First-principles data

* dissociation of adsorbed SiHF into adsorbed SiH and F on Mo(110): harmonic transition-state theory on r²SCAN+rVV10//rev-vdW-DF2 (remark: the same calculation in rev-vdW-DF2 missed its lab check on barriers) log₁₀ of the forward rate constant k$_f$ (s⁻¹) at 200 °C 1.5, log₁₀ of the forward rate constant k$_f$ (s⁻¹) at 300 °C 3.4, log₁₀ of the forward rate constant k$_f$ (s⁻¹) at 400 °C 4.8, log10 of the backward rate constant in site⁻¹ s⁻¹ at 300 °C and unit coverages 4.4
* clean Si(001)-2×1, reaction SiCl2(g) → SiCl2* (addition to dangling bonds; the Si atom bridges the two sites) at the two atoms of one dimer (bare Ge and bare Ge), 2.36 nm² cell: HSE06-D3(BJ)//r²SCAN+rVV10 (remark: not checked against measurements) reaction energy relative to the separated reactants -2.26 eV
* Ir (Fm$\bar{3}$m, No. 225), randomly distributed Si_Ir substitutional defects, mean over directions with stationary atoms, 12.0 defects for every 100 sites of the host lattice: PBEsol + Kubo-Greenwood (remark: not checked against measurements) residual electrical resistivity 57.2 μΩ cm, concentration-normalised residual resistivity of the defects 4.8 μΩ cm per % of sites
* amorphous SiO2 with 4.1 OH per nm², carrying the product of O-H* + Mo(PhEt)2 → O-Mo(PhEt)(PhEt·H)*, reaction Mo(PhEt)(PhEt·H)* + H2 → MoH(PhEt)(PhEt·H)* + H* (with that H on an atom that held the fragment), 1.45 nm² cell: r²SCAN+rVV10 (remark: a product has no bond to the surface, and might desorb; a structure isn't fully relaxed; one patch of a glass that a learned potential made; other bonds change too; the precursor's own reaction is doubtful; the slab has a lower form) final-state (FS) bond length of the new H–O bond 1.01 angstrom, final-state (FS) bond length of the new Mo–H bond 1.73 angstrom